Calculations on the (100) face of tetragonal scandium tantalate (I-4m2, #119) (7.8 Å film) with DFT-PBE yield a calculated band gap of 3.38 eV.
With DFT-PBE, we obtain for a 2D sheet of monoclinic MoW2S6 (Cm, #8) (2 layers) (remark: doubtful) an ionization energy of 5.25 eV.
With HSE06@PBE, we obtain for the (010) face of monoclinic Ga4InP3As2 (Cm, #8) (4.0 Å film) an electron affinity of 3.39 eV.
With SevenNet-0 (machine-learned potential), we obtain for Ga_i^0 in rhombohedral gallium fluoride (32-atom cell, F-rich) a formation energy of 12.99 eV.
Calculations on tetragonal Cu2La2SrBaB2O10 (P4, #75) with SevenNet-l3i5 (machine-learned potential) yield a formation energy of -2.48 eV per atom.
Calculations on orthorhombic Hf3O8 (Cmmm, #65) with DFT-PBE yield a formation energy of -2.37 eV per atom.
Calculations on a 2D sheet of trigonal MoYSe3 (P3m1, #156) (2 layers) with PBE+D3(BJ) yield a density of states within about 0.2 eV of the Fermi level of 0.481 states/eV per atom, a spin polarisation near the Fermi level of 5.18 % and a largest spin moment on one atom of 1.047 μB.
With DFT-r2SCAN, we obtain for a neutral Ti-on-Sn antisite in Ti3Sn (Pm-3m) (32-atom cell) a density of states within about 0.4 eV of the Fermi level of 1.300 states/eV per atom.
Calculations on a 2D sheet of trigonal TiSSe (P3m1, #156) (1 layer) with DFT (LDA) yield a cleavage energy of 0.32 J/m².
Calculations on monoclinic Pt2TiS2Se4 (Cm, #8) with r2SCAN+D3(BJ) yield a lattice constant a of 13.24 Å, a lattice constant b of 3.604 Å, a lattice constant c of 8.180 Å, a density of 7.207 g/cm³, a mean distance to the nearest neighbour of 2.438 Å and a β of the conventional cell of 105.0 °.
With DFT-PBEsol, we obtain for tetragonal AuPt (P4/mmm, #123) a formation energy of 0.03 eV per atom.
Calculations on InGa2As2Bi (P3m1) with PET-OMAD-S (machine-learned potential) yield a volume of 27.1 Å³ per atom.
Calculations on the (11-20) face of rhombohedral Al2CS (R3m, #160) (6.9 Å film) with DFT (LDA) yield an electron affinity of 3.85 eV.
Calculations on a 2D sheet of monoclinic PtSnZr2S8 (C2/m, #12) (2 layers) with PBE+D3(BJ) yield a hole mass (harmonic mean over directions) of 1.504 m_e.
With PBE+D3(BJ), we obtain for a sheet of Ge5SiP6 (Cm) (2 layers) an electron affinity of 4.19 eV.
Calculations on V_Zn^0 in tetragonal Zn2MgCdSe4 (P-42m, #111) (32-atom cell) with DFT-PBE (remark: doubtful: the moment doesn't fit the electron count, so bands are partly filled on this k-mesh) yield a net spin moment of the cell of 0.886 μB and a largest spin moment on one atom of 0.094 μB.